Computed values

Calculations on the (100) face of Sn₂Cu₂Y [P4/nmm, no. 129] (top layer Sn2Cu2Y, then Sn2Cu2Y) with DFT (r2SCAN) yield a mean tensile surface stress (τ_11 + τ_22)/2 of 2.2 N/m.
With DFT (r2SCAN), we obtain for the (0001) face of Ga₃Ni₂ [P3̄m1, no. 164] (top layer Ga, then Ni) a mean tensile surface stress (τ_11 + τ_22)/2 of 2.4 N/m.
With DFT (r2SCAN), we obtain for the (010) face of TaGa₂SbO₈ [Cmmm, no. 65] (top layer 2 O, then Ga₂TaSbO₄) a mean tensile surface stress (τ_11 + τ_22)/2 of 1.9 N/m.
With DFT (r2SCAN), we obtain for the (001) face of ThCr2Si2-type Co₂PrP₂ (top layer half a plane of Pr, then P) a mean tensile surface stress (τ_11 + τ_22)/2 of 1.3 N/m.
With r2SCAN+rVV10, we obtain for the (111) face of rocksalt americium monoantimonide (top layer half a plane of Sb, then Am) a mean tensile surface stress (τ_11 + τ_22)/2 of -0.2 N/m.
Calculations on the (101̄1) face of Al₃Ag₂Sr [P6/mmm, no. 191] (top layer half a plane of Al, then Ag) with DFT (r2SCAN) yield a mean tensile surface stress (τ_11 + τ_22)/2 of 0.6 N/m.
Calculations on the (11-20) surface of Ba3CrS5 [P63/mcm] (ending in S over 2 Ba) with DFT (r2SCAN) yield a mean tensile surface stress (τ_11 + τ_22)/2 of 0.7 N/m.
Calculations on the (101̄1) face of Mo₃VZr₂ [R3̄m, no. 166] (top layer half a plane of Mo, then Zr) with DFT (r2SCAN) yield a mean tensile surface stress (τ_11 + τ_22)/2 of 2.2 N/m.
With DFT (r2SCAN), we obtain for the (100) surface of La [Im-3m] (ending in La over La) a mean tensile surface stress (τ_11 + τ_22)/2 of 2.4 N/m.
Calculations on the (010) face of OsPuB₄ [Cmmm, no. 65] (top layer Pu, then 2 B) with DFT (r2SCAN) yield a mean tensile surface stress (τ_11 + τ_22)/2 of 4.3 N/m.
Calculations on the (201̄) face of Fe₂Ca₂Ge₂C [C2/m, no. 12] (top layer Ge, then Fe) with DFT (r2SCAN) yield a mean tensile surface stress (τ_11 + τ_22)/2 of 0.4 N/m.
Calculations on the (213̄0) face of wurtzite copper monoiodide (top layer CuI, then CuI) with r2SCAN+rVV10 yield a mean tensile surface stress (τ_11 + τ_22)/2 of 0.1 N/m.
Calculations on the (001) surface of La2Ni2Al [C2/c] (ending in half a plane of Ni over La) with DFT (r2SCAN) yield a mean tensile surface stress (τ_11 + τ_22)/2 of 0.8 N/m.
Calculations on the (110) surface of A15 Mo3Al [Pm-3n] (ending in half a plane of Al over Mo) with DFT (r2SCAN) yield a mean tensile surface stress (τ_11 + τ_22)/2 of 3.4 N/m.
With r2SCAN+U, we obtain for the (001) surface of LiMn2O4 [C2/m] (ending in half a plane of Mn over Li) a mean tensile surface stress (τ_11 + τ_22)/2 of 0.6 N/m.
With DFT (r2SCAN), we obtain for the (150) surface of LaRhSn2 [Cmcm] (ending in 2 Rh over Sn) a mean tensile surface stress (τ_11 + τ_22)/2 of 0.9 N/m.
Calculations on the (101) face of MnN (manganese mononitride) [Pmmn, no. 59] (top layer 3 Mn, then 2 N) with DFT (r2SCAN) yield a mean tensile surface stress (τ_11 + τ_22)/2 of -0.3 N/m.
With DFT (r2SCAN), we obtain for the (101̄1) face of BiTi [P6₃/mmc, no. 194] (top layer half a plane of Ti, then Bi) a mean tensile surface stress (τ_11 + τ_22)/2 of -0.3 N/m.
Calculations on the (010) surface of CuV3O8 [P-1] (ending in VO over O) with DFT (r2SCAN) yield a mean tensile surface stress (τ_11 + τ_22)/2 of 1.7 N/m.
Calculations on the (112̄0) face of CdMgSeS [R3m, no. 160] (top layer CdMgSeS, then CdMgSeS) with r2SCAN+rVV10 yield a mean tensile surface stress (τ_11 + τ_22)/2 of 0.3 N/m.
Calculations on the (100) face of Mg₂SrBa [Fm3̄m, no. 225] (top layer half a plane of Mg, then BaSr) with DFT (r2SCAN) yield a mean tensile surface stress (τ_11 + τ_22)/2 of 0.3 N/m.
With DFT (r2SCAN), we obtain for the (110) face of Al₂Sc₆N [Fm3̄m, no. 225] (top layer half a plane of Sc, then Sc₂Al₂N) a mean tensile surface stress (τ_11 + τ_22)/2 of 0.9 N/m.
Calculations on the (101̄1) face of freboldite (cobalt monoselenide) (top layer half a plane of Co, then Se) with DFT (r2SCAN) yield a mean tensile surface stress (τ_11 + τ_22)/2 of 1.4 N/m.
Calculations on the (0001) face of RhSrTeO₆ [P312, no. 149] (top layer half a plane of Sr, then 3 O) with DFT (r2SCAN) yield a mean tensile surface stress (τ_11 + τ_22)/2 of -1.0 N/m.
With DFT (r2SCAN), we obtain for the (101) surface of YScPd [Pnma] (ending in YPd over Y) a mean tensile surface stress (τ_11 + τ_22)/2 of 1.5 N/m.
With DFT (r2SCAN), we obtain for the (101̄1) face of NbTiC₂ [R3̄m, no. 166] (top layer half a plane of Nb, then C) a mean tensile surface stress (τ_11 + τ_22)/2 of 0.7 N/m.
Calculations on the (101̄0) face of FeHfGe [P6̄2m, no. 189] (top layer Hf, then Ge) with DFT (r2SCAN) yield a mean tensile surface stress (τ_11 + τ_22)/2 of 2.0 N/m.
Calculations on the (10-12) surface of MgIr2 [P63/mmc] (ending in Mg over 2 Ir, Mg and Ir) with DFT (r2SCAN) yield a mean tensile surface stress (τ_11 + τ_22)/2 of 1.7 N/m.
With r2SCAN+rVV10, we obtain for the (110) face of SnGa₂CdAs₄ [I4̄2m, no. 121] (top layer half a plane of Ga₂As₂, then CdSnAs₂) a mean tensile surface stress (τ_11 + τ_22)/2 of 1.2 N/m.
Calculations on the (20-1) surface of Gd2AlGe2 [C2/c] (ending in Gd over Ge) with DFT (r2SCAN) yield a mean tensile surface stress (τ_11 + τ_22)/2 of 0.8 N/m.
Calculations on the (101) face of Fe₂DyGe₂ [I4/mmm, no. 139] (top layer half a plane of Dy, then Fe) with DFT (r2SCAN) yield a mean tensile surface stress (τ_11 + τ_22)/2 of -0.1 N/m.
Calculations on the (101̄0) face of Pt₃La₇ [P6₃mc, no. 186] (top layer La, then 2 La) with DFT (r2SCAN) yield a mean tensile surface stress (τ_11 + τ_22)/2 of 1.0 N/m.